Formula, Space group, System, Theory, Remark, Result
ScWN3, "P21/m, #11", -, PBEsol, -, static dielectric constant 21
ordered Mg0.5Cd0.5S, "I41/amd, #141", -, r2SCAN, -, mean atomic volume 19 Å³/atom
SrFe2O6, "P-31m, #162", -, SevenNet-l3i5 (machine-learned potential), not the ground state; without LO-TO splitting, highest Γ-point phonon frequency 564 cm-1
Co7Cu, "Fm-3m, #225", -, LDA, -, net magnetization 1.4 μB/atom
Co2NiAl, P4/mmm, -, HSE06, -, lowest zone-centre optic mode frequency (negative when imaginary) 175.1 cm-1
InGa3AlSb5, "R3m, #160", -, GAM, without LO-TO splitting, highest Γ-point phonon frequency 295 cm-1
In4GaAs3Sb2, "R3m, #160", at 6 gigapascals, N12, -, mean atomic volume 27 Å³/atom
Pb4SSe2Te, "P4/mmm, #123", -, HSE06, -, theoretical E_g (direct) 0.507 eV
SiB, "R3m, #160", -, HISS, -, mean atomic volume 10 Å³/atom
V5Al, "Cmmm, #65", at 20 gigapascals, HISS, -, density of electronic states g(E) within roughly 0.2 eV on either side of the Fermi level 0.501 states/eV per atom
Mg2Zn2SeTe3, "P-4m2, #115", -, r2SCAN0, -, theoretical E_g (direct) 3.563 eV
Sc3As2S, "P-3m1, #164", -, PBEsol, -, resistivity ρ at 300 K 20 uOhm cm
BaMg2P2, "I4/mmm, #139", -, r2SCAN, without LO-TO splitting, highest Γ-point phonon frequency 354 cm-1
Gd3GaO, Pm-3m, -, r2SCAN, not the ground state, bulk modulus K 79 GPa
Sc4AsSb2Bi, "P2/m, #10", -, r2SCAN, -, average bond length from Sb to its 6 closest atoms 2.939 angstrom
Y2HfNbSi2, "P-4m2, #115", -, r2SCAN, -, mean atomic volume 22 Å³/atom